Calculated properties

Q: What does r²SCAN+SOC give for electrons in Mg2TiO4 (space group P4122) (remark: The electrons are so heavy that they may hop rather than move in bands, which the calculation assumes)?
A: The Seebeck coefficient S at T = 300 K and doping concentration 1e+18 cm⁻³ is -716 μV/K, the Seebeck coefficient S at T = 300 K and doping concentration 1e+19 cm⁻³ is -518 μV/K, the Seebeck coefficient S at T = 300 K and doping concentration 1e+20 cm⁻³ is -322 μV/K and the Seebeck coefficient S at T = 300 K and doping concentration 1e+21 cm⁻³ is -144 μV/K.

Task: estimate the HSE06+SOC result for hole transport in gamma-PdCl2 (space group P21/c).
Answer: Seebeck coefficient S at T = 300 K and doping concentration 1e+18 cm⁻³ 549 μV/K, Seebeck coefficient S at T = 300 K and doping concentration 1e+19 cm⁻³ 352 μV/K, Seebeck coefficient S at T = 300 K and doping concentration 1e+20 cm⁻³ 168 μV/K and Seebeck coefficient S at T = 300 K and doping concentration 1e+21 cm⁻³ 69 μV/K

Task: estimate the HSE06+SOC result for conduction-band electrons in Ca2MgBiSb (space group Cmc21).
Answer: Seebeck coefficient S at T = 300 K and doping concentration 1e+18 cm⁻³ -382 μV/K, Seebeck coefficient S at T = 300 K and doping concentration 1e+19 cm⁻³ -193 μV/K and Seebeck coefficient S at T = 300 K and doping concentration 1e+20 cm⁻³ -57 μV/K

Task: estimate the HSE06+SOC result for electrons in Ag2CdZn3Ga2S8 (space group P1).
Answer: Seebeck coefficient S at T = 300 K and doping concentration 1e+18 cm⁻³ -286 μV/K, Seebeck coefficient S at T = 300 K and doping concentration 1e+19 cm⁻³ -116 μV/K and Seebeck coefficient S at T = 300 K and doping concentration 1e+20 cm⁻³ -30 μV/K

Task: estimate the hybrid DFT (HSE06) result for holes in RbPrS2 (space group R-3m).
Answer: Seebeck coefficient S at T = 300 K and doping concentration 1e+18 cm⁻³ 567 μV/K, Seebeck coefficient S at T = 300 K and doping concentration 1e+19 cm⁻³ 370 μV/K, Seebeck coefficient S at T = 300 K and doping concentration 1e+20 cm⁻³ 184 μV/K and Seebeck coefficient S at T = 300 K and doping concentration 1e+21 cm⁻³ 65 μV/K

Task: estimate the HSE06+SOC result for conduction-band electrons in BaCu2GeS4 (space group P3121).
Answer: Seebeck coefficient S at T = 300 K and doping concentration 1e+18 cm⁻³ -487 μV/K, Seebeck coefficient S at T = 300 K and doping concentration 1e+19 cm⁻³ -296 μV/K, Seebeck coefficient S at T = 300 K and doping concentration 1e+20 cm⁻³ -131 μV/K and Seebeck coefficient S at T = 300 K and doping concentration 1e+21 cm⁻³ -35 μV/K

Q: What does r²SCAN+SOC give for hole transport in C14H12CdN8S2 (space group P-1) (remark: The holes are so heavy that they may hop rather than move in bands, which the calculation assumes)?
A: The Seebeck coefficient S at T = 300 K and doping concentration 1e+18 cm⁻³ is 721 μV/K, the Seebeck coefficient S at T = 300 K and doping concentration 1e+19 cm⁻³ is 522 μV/K, the Seebeck coefficient S at T = 300 K and doping concentration 1e+20 cm⁻³ is 323 μV/K and the Seebeck coefficient S at T = 300 K and doping concentration 1e+21 cm⁻³ is 108 μV/K.

Q: What does r²SCAN+SOC give for holes in Li5Pt2H9 (space group I4/mcm) (remark: The undoped crystal's own electrons and holes change the coefficient by 10 μV/K or more up to 10¹⁹ per cm³ at 300 K, up to 10²⁰ at 600 K and up to 10²⁰ at 900 K, and the second set's often at heavier doping and lower temperature too. Those values, of which some even have their sign reversed, hang on the gap, and on giving electrons and holes the same relaxation time. r2SCAN usually makes a gap too narrow. HSE06 gives these bands a gap of 0.78 eV)?
A: The Seebeck coefficient S at T = 300 K and doping concentration 1e+18 cm⁻³ is 16 μV/K, the Seebeck coefficient S at T = 300 K and doping concentration 1e+19 cm⁻³ is 348 μV/K, the Seebeck coefficient S at T = 300 K and doping concentration 1e+20 cm⁻³ is 176 μV/K and the Seebeck coefficient S at T = 300 K and doping concentration 1e+21 cm⁻³ is 36 μV/K.

Q: What does HSE06+SOC give for conduction-band electrons in BaZnSiO4 (space group P63)?
A: The Seebeck coefficient S at T = 300 K and doping concentration 1e+18 cm⁻³ is -384 μV/K, the Seebeck coefficient S at T = 300 K and doping concentration 1e+19 cm⁻³ is -198 μV/K and the Seebeck coefficient S at T = 300 K and doping concentration 1e+20 cm⁻³ is -69 μV/K.

Task: estimate the r²SCAN+SOC result for hole transport in rock-salt NaCl (space group Fm-3m).
Answer: Seebeck coefficient S at T = 300 K and doping concentration 1e+18 cm⁻³ 696 μV/K, Seebeck coefficient S at T = 300 K and doping concentration 1e+19 cm⁻³ 498 μV/K, Seebeck coefficient S at T = 300 K and doping concentration 1e+20 cm⁻³ 304 μV/K and Seebeck coefficient S at T = 300 K and doping concentration 1e+21 cm⁻³ 143 μV/K

Q: What does r²SCAN+SOC give for conduction-band electrons in BaCaAs2 (space group P-62m) (remark: The undoped crystal's own electrons and holes change the coefficient by 10 μV/K or more up to 10¹⁸ per cm³ at 300 K, up to 10¹⁹ at 600 K and up to 10²⁰ at 900 K, and the second set's often at heavier doping and lower temperature too. Those values hang on the gap, and on giving electrons and holes the same relaxation time. r2SCAN usually makes a gap too narrow. HSE06 gives these bands a gap of 0.46 eV)?
A: The Seebeck coefficient S at T = 300 K and doping concentration 1e+18 cm⁻³ is -376 μV/K, the Seebeck coefficient S at T = 300 K and doping concentration 1e+19 cm⁻³ is -332 μV/K, the Seebeck coefficient S at T = 300 K and doping concentration 1e+20 cm⁻³ is -169 μV/K and the Seebeck coefficient S at T = 300 K and doping concentration 1e+21 cm⁻³ is -14 μV/K.

Task: estimate the r²SCAN+SOC result for hole transport in Rb2Si2O5 (space group C2/c) (remark: The holes are so heavy that they may hop rather than move in bands, which the calculation assumes).
Answer: Seebeck coefficient S at T = 300 K and doping concentration 1e+18 cm⁻³ 709 μV/K, Seebeck coefficient S at T = 300 K and doping concentration 1e+19 cm⁻³ 510 μV/K, Seebeck coefficient S at T = 300 K and doping concentration 1e+20 cm⁻³ 312 μV/K and Seebeck coefficient S at T = 300 K and doping concentration 1e+21 cm⁻³ 116 μV/K

Q: What does r²SCAN+SOC give for conduction-band electrons in Cs2TeO3 (space group P321)?
A: The Seebeck coefficient S at T = 300 K and doping concentration 1e+18 cm⁻³ is -614 μV/K, the Seebeck coefficient S at T = 300 K and doping concentration 1e+19 cm⁻³ is -417 μV/K, the Seebeck coefficient S at T = 300 K and doping concentration 1e+20 cm⁻³ is -229 μV/K and the Seebeck coefficient S at T = 300 K and doping concentration 1e+21 cm⁻³ is -89 μV/K.

Task: estimate the r²SCAN+SOC result for holes in Sr5CaAl2O8F2 (space group Fmm2).
Answer: Seebeck coefficient S at T = 300 K and doping concentration 1e+18 cm⁻³ 678 μV/K, Seebeck coefficient S at T = 300 K and doping concentration 1e+19 cm⁻³ 480 μV/K, Seebeck coefficient S at T = 300 K and doping concentration 1e+20 cm⁻³ 286 μV/K and Seebeck coefficient S at T = 300 K and doping concentration 1e+21 cm⁻³ 112 μV/K

Q: What does r²SCAN+SOC give for hole transport in perovskite BaSnO3?
A: The Seebeck coefficient S at T = 300 K and doping concentration 1e+18 cm⁻³ is 734 μV/K, the Seebeck coefficient S at T = 300 K and doping concentration 1e+19 cm⁻³ is 536 μV/K, the Seebeck coefficient S at T = 300 K and doping concentration 1e+20 cm⁻³ is 339 μV/K and the Seebeck coefficient S at T = 300 K and doping concentration 1e+21 cm⁻³ is 152 μV/K.

Task: estimate the HSE06+SOC result for holes in AuSn2As3 (space group Cc).
Answer: Seebeck coefficient S at T = 300 K and doping concentration 1e+18 cm⁻³ -10 μV/K, Seebeck coefficient S at T = 300 K and doping concentration 1e+19 cm⁻³ 1 μV/K, Seebeck coefficient S at T = 300 K and doping concentration 1e+20 cm⁻³ 52 μV/K and Seebeck coefficient S at T = 300 K and doping concentration 1e+21 cm⁻³ 21 μV/K

Q: What does r²SCAN+SOC give for holes in Y3SbO3 (space group C2/m) (remark: The undoped crystal's own electrons and holes change the coefficient by 10 μV/K or more up to 10¹⁸ per cm³ at 600 K and up to 10¹⁹ at 900 K, and the second set's often at heavier doping and lower temperature too. Those values hang on the gap, and on giving electrons and holes the same relaxation time. r2SCAN usually makes a gap too narrow. HSE06 gives these bands a gap of 0.95 eV)?
A: The Seebeck coefficient S at T = 300 K and doping concentration 1e+18 cm⁻³ is 532 μV/K, the Seebeck coefficient S at T = 300 K and doping concentration 1e+19 cm⁻³ is 335 μV/K, the Seebeck coefficient S at T = 300 K and doping concentration 1e+20 cm⁻³ is 151 μV/K and the Seebeck coefficient S at T = 300 K and doping concentration 1e+21 cm⁻³ is 34 μV/K.

Q: What does HSE06+SOC give for hole transport in tetragonal LaOF?
A: The Seebeck coefficient S at T = 300 K and doping concentration 1e+18 cm⁻³ is 759 μV/K, the Seebeck coefficient S at T = 300 K and doping concentration 1e+19 cm⁻³ is 560 μV/K, the Seebeck coefficient S at T = 300 K and doping concentration 1e+20 cm⁻³ is 363 μV/K and the Seebeck coefficient S at T = 300 K and doping concentration 1e+21 cm⁻³ is 175 μV/K.

Task: estimate the r²SCAN+SOC result for holes in SrCaO2 (space group I41/amd).
Answer: Seebeck coefficient S at T = 300 K and doping concentration 1e+18 cm⁻³ 721 μV/K, Seebeck coefficient S at T = 300 K and doping concentration 1e+19 cm⁻³ 523 μV/K, Seebeck coefficient S at T = 300 K and doping concentration 1e+20 cm⁻³ 330 μV/K and Seebeck coefficient S at T = 300 K and doping concentration 1e+21 cm⁻³ 168 μV/K

Task: estimate the r²SCAN+SOC result for conduction-band electrons in alpha-BaZr(PO4)2.
Answer: Seebeck coefficient S at T = 300 K and doping concentration 1e+18 cm⁻³ -696 μV/K, Seebeck coefficient S at T = 300 K and doping concentration 1e+19 cm⁻³ -498 μV/K, Seebeck coefficient S at T = 300 K and doping concentration 1e+20 cm⁻³ -302 μV/K and Seebeck coefficient S at T = 300 K and doping concentration 1e+21 cm⁻³ -115 μV/K

Q: What does r²SCAN+SOC give for hole transport in defect chalcopyrite HgIn2Se4 (remark: The undoped crystal's own electrons and holes change the coefficient by 10 μV/K or more up to 10¹⁸ per cm³ at 900 K, and the second set's often at heavier doping and lower temperature too. Those values hang on the gap, and on giving electrons and holes the same relaxation time. r2SCAN usually makes a gap too narrow. HSE06 gives these bands a gap of 1.33 eV)?
A: The Seebeck coefficient S at T = 300 K and doping concentration 1e+18 cm⁻³ is 441 μV/K, the Seebeck coefficient S at T = 300 K and doping concentration 1e+19 cm⁻³ is 264 μV/K, the Seebeck coefficient S at T = 300 K and doping concentration 1e+20 cm⁻³ is 142 μV/K and the Seebeck coefficient S at T = 300 K and doping concentration 1e+21 cm⁻³ is 56 μV/K.

Q: What does r²SCAN+SOC give for hole transport in TaS3 (space group P21/m) (remark: The undoped crystal's own electrons and holes change the coefficient by 10 μV/K or more up to 10¹⁹ per cm³ at 300 K, up to 10²⁰ at 600 K and up to 10²⁰ at 900 K, and the second set's often at heavier doping and lower temperature too. Those values, of which some even have their sign reversed, hang on the gap, and on giving electrons and holes the same relaxation time. r2SCAN usually makes a gap too narrow. HSE06 gives these bands a gap of 0.49 eV)?
A: The Seebeck coefficient S at T = 300 K and doping concentration 1e+18 cm⁻³ is 97 μV/K, the Seebeck coefficient S at T = 300 K and doping concentration 1e+19 cm⁻³ is 360 μV/K, the Seebeck coefficient S at T = 300 K and doping concentration 1e+20 cm⁻³ is 223 μV/K and the Seebeck coefficient S at T = 300 K and doping concentration 1e+21 cm⁻³ is 67 μV/K.

Q: What does HSE06+SOC give for holes in KHgSb (space group P63/mmc)?
A: The Seebeck coefficient S at T = 300 K and doping concentration 1e+18 cm⁻³ is 512 μV/K, the Seebeck coefficient S at T = 300 K and doping concentration 1e+19 cm⁻³ is 327 μV/K, the Seebeck coefficient S at T = 300 K and doping concentration 1e+20 cm⁻³ is 134 μV/K and the Seebeck coefficient S at T = 300 K and doping concentration 1e+21 cm⁻³ is 22 μV/K.

Q: What does r²SCAN+SOC give for electrons in Y2Si2O7 (space group Pnma)?
A: The Seebeck coefficient S at T = 300 K and doping concentration 1e+18 cm⁻³ is -400 μV/K, the Seebeck coefficient S at T = 300 K and doping concentration 1e+19 cm⁻³ is -209 μV/K, the Seebeck coefficient S at T = 300 K and doping concentration 1e+20 cm⁻³ is -68 μV/K and the Seebeck coefficient S at T = 300 K and doping concentration 1e+21 cm⁻³ is -18 μV/K.

Q: What does HSE06+SOC give for hole transport in InSiP3 (space group Pnma)?
A: The Seebeck coefficient S at T = 300 K and doping concentration 1e+18 cm⁻³ is 457 μV/K, the Seebeck coefficient S at T = 300 K and doping concentration 1e+19 cm⁻³ is 263 μV/K and the Seebeck coefficient S at T = 300 K and doping concentration 1e+20 cm⁻³ is 92 μV/K.

Q: What does HSE06+SOC give for holes in Ag2ScInO4 (space group P-3m1)?
A: The Seebeck coefficient S at T = 300 K and doping concentration 1e+18 cm⁻³ is 709 μV/K, the Seebeck coefficient S at T = 300 K and doping concentration 1e+19 cm⁻³ is 511 μV/K, the Seebeck coefficient S at T = 300 K and doping concentration 1e+20 cm⁻³ is 314 μV/K and the Seebeck coefficient S at T = 300 K and doping concentration 1e+21 cm⁻³ is 132 μV/K.

Task: estimate the HSE06+SOC result for conduction-band electrons in CuBS2 (space group P21).
Answer: Seebeck coefficient S at T = 300 K and doping concentration 1e+18 cm⁻³ -599 μV/K, Seebeck coefficient S at T = 300 K and doping concentration 1e+19 cm⁻³ -402 μV/K, Seebeck coefficient S at T = 300 K and doping concentration 1e+20 cm⁻³ -211 μV/K and Seebeck coefficient S at T = 300 K and doping concentration 1e+21 cm⁻³ -65 μV/K

Task: estimate the r²SCAN+SOC result for conduction-band electrons in Pd5InP (space group P4/mmm) (remark: The undoped crystal's own electrons and holes change the coefficient by 10 μV/K or more up to 10²¹ per cm³ at 300 K, up to 10²¹ at 600 K and up to 10²¹ at 900 K, and the second set's often at heavier doping and lower temperature too. Those values hang on the overlap, and on giving electrons and holes the same relaxation time. r2SCAN can close a real gap).
Answer: Seebeck coefficient S at T = 300 K and doping concentration 1e+18 cm⁻³ -1 μV/K, Seebeck coefficient S at T = 300 K and doping concentration 1e+19 cm⁻³ -1 μV/K, Seebeck coefficient S at T = 300 K and doping concentration 1e+20 cm⁻³ -1 μV/K and Seebeck coefficient S at T = 300 K and doping concentration 1e+21 cm⁻³ -2 μV/K

Q: What does HSE06+SOC give for conduction-band electrons in Sr3Ta6Si4O26 (space group P-62m)?
A: The Seebeck coefficient S at T = 300 K and doping concentration 1e+18 cm⁻³ is -636 μV/K, the Seebeck coefficient S at T = 300 K and doping concentration 1e+19 cm⁻³ is -437 μV/K, the Seebeck coefficient S at T = 300 K and doping concentration 1e+20 cm⁻³ is -238 μV/K and the Seebeck coefficient S at T = 300 K and doping concentration 1e+21 cm⁻³ is -35 μV/K.

Q: What does HSE06+SOC give for hole transport in SrCa4Se5 (space group C2/m)?
A: The Seebeck coefficient S at T = 300 K and doping concentration 1e+18 cm⁻³ is 484 μV/K, the Seebeck coefficient S at T = 300 K and doping concentration 1e+19 cm⁻³ is 288 μV/K, the Seebeck coefficient S at T = 300 K and doping concentration 1e+20 cm⁻³ is 115 μV/K and the Seebeck coefficient S at T = 300 K and doping concentration 1e+21 cm⁻³ is 33 μV/K.

Q: What does r²SCAN+SOC give for electrons in Sr(SCN)2 (space group C2/c)?
A: The Seebeck coefficient S at T = 300 K and doping concentration 1e+18 cm⁻³ is -716 μV/K, the Seebeck coefficient S at T = 300 K and doping concentration 1e+19 cm⁻³ is -518 μV/K, the Seebeck coefficient S at T = 300 K and doping concentration 1e+20 cm⁻³ is -320 μV/K and the Seebeck coefficient S at T = 300 K and doping concentration 1e+21 cm⁻³ is -127 μV/K.

Task: estimate the r²SCAN+SOC result for hole transport in SrLaAgTe2S (space group Cmcm).
Answer: Seebeck coefficient S at T = 300 K and doping concentration 1e+18 cm⁻³ 436 μV/K, Seebeck coefficient S at T = 300 K and doping concentration 1e+19 cm⁻³ 248 μV/K, Seebeck coefficient S at T = 300 K and doping concentration 1e+20 cm⁻³ 118 μV/K and Seebeck coefficient S at T = 300 K and doping concentration 1e+21 cm⁻³ 35 μV/K